DFT results

Task: estimate the r²SCAN+rVV10, harmonic result for CaY6Te8 (Fm-3m).
Answer: lowest optical phonon at Γ (negative if imaginary) by r2SCAN 47 cm⁻¹, highest phonon at Γ without the LO shift by r2SCAN 195 cm⁻¹, lowest phonon among the waves that double the cell (negative if imaginary) by r2SCAN 40 cm⁻¹, most imaginary phonon (negative, or 0 if there is none) by r2SCAN 0 cm⁻¹, top of the phonon spectrum by r2SCAN 196 cm⁻¹ and mean phonon frequency by r2SCAN 116 cm⁻¹

Task: estimate the r²SCAN, harmonic result for Ag3GeO4 (P-1) (element: Ag).
Answer: lowest optical phonon at Γ (negative if imaginary) by r2SCAN 39 cm⁻¹, highest phonon at Γ without the LO shift by r2SCAN 789 cm⁻¹, lowest phonon among the waves that double the cell (negative if imaginary) by r2SCAN 24 cm⁻¹, most imaginary phonon (negative, or 0 if there is none) by r2SCAN 0 cm⁻¹, top of the phonon spectrum by r2SCAN 805 cm⁻¹ and mean phonon frequency by r2SCAN 293 cm⁻¹

Task: estimate the r²SCAN, harmonic result for CaNiSi3 (I4mm).
Answer: lowest optical phonon at Γ (negative if imaginary) by r2SCAN 154 cm⁻¹, highest phonon at Γ without the LO shift by r2SCAN 380 cm⁻¹, lowest phonon among the waves that double the cell (negative if imaginary) by r2SCAN 114 cm⁻¹, most imaginary phonon (negative, or 0 if there is none) by r2SCAN 0 cm⁻¹, top of the phonon spectrum by r2SCAN 383 cm⁻¹ and mean phonon frequency by r2SCAN 241 cm⁻¹

Task: estimate the r²SCAN, harmonic result for Ba3ZnAl4 (P63mc).
Answer: lowest optical phonon at Γ (negative if imaginary) by r2SCAN 41 cm⁻¹, highest phonon at Γ without the LO shift by r2SCAN 353 cm⁻¹, lowest phonon among the waves that double the cell (negative if imaginary) by r2SCAN 25 cm⁻¹, most imaginary phonon (negative, or 0 if there is none) by r2SCAN 0 cm⁻¹, top of the phonon spectrum by r2SCAN 353 cm⁻¹ and mean phonon frequency by r2SCAN 144 cm⁻¹

Task: estimate the r²SCAN, harmonic result for LaAgTl2 (I4/mmm).
Answer: lowest optical phonon at Γ (negative if imaginary) by r2SCAN 30 cm⁻¹, highest phonon at Γ without the LO shift by r2SCAN 123 cm⁻¹, lowest phonon among the waves that double the cell (negative if imaginary) by r2SCAN -14 cm⁻¹, most imaginary phonon (negative, or 0 if there is none) by r2SCAN -14 cm⁻¹ and top of the phonon spectrum by r2SCAN 126 cm⁻¹

Task: estimate the r²SCAN+rVV10, harmonic result for Y2GeTe4 (C2/m).
Answer: lowest optical phonon at Γ (negative if imaginary) by r2SCAN 41 cm⁻¹, highest phonon at Γ without the LO shift by r2SCAN 186 cm⁻¹, lowest phonon among the waves that double the cell (negative if imaginary) by r2SCAN 16 cm⁻¹, most imaginary phonon (negative, or 0 if there is none) by r2SCAN 0 cm⁻¹, top of the phonon spectrum by r2SCAN 199 cm⁻¹ and mean phonon frequency by r2SCAN 103 cm⁻¹

Q: What does r²SCAN, harmonic give for La3MgO (Pm-3m)?
A: The lowest optical phonon at Γ (negative if imaginary) by r2SCAN is 73 cm⁻¹, the highest phonon at Γ without the LO shift by r2SCAN is 319 cm⁻¹, the lowest phonon among the waves that double the cell (negative if imaginary) by r2SCAN is 32 cm⁻¹, the most imaginary phonon (negative, or 0 if there is none) by r2SCAN is 0 cm⁻¹, the top of the phonon spectrum by r2SCAN is 333 cm⁻¹ and the mean phonon frequency by r2SCAN is 148 cm⁻¹.

Task: estimate the r²SCAN, harmonic result for Ca2Pd2In (C2/c).
Answer: lowest optical phonon at Γ (negative if imaginary) by r2SCAN 71 cm⁻¹, highest phonon at Γ without the LO shift by r2SCAN 199 cm⁻¹, lowest phonon among the waves that double the cell (negative if imaginary) by r2SCAN 41 cm⁻¹, most imaginary phonon (negative, or 0 if there is none) by r2SCAN 0 cm⁻¹, top of the phonon spectrum by r2SCAN 206 cm⁻¹ and mean phonon frequency by r2SCAN 126 cm⁻¹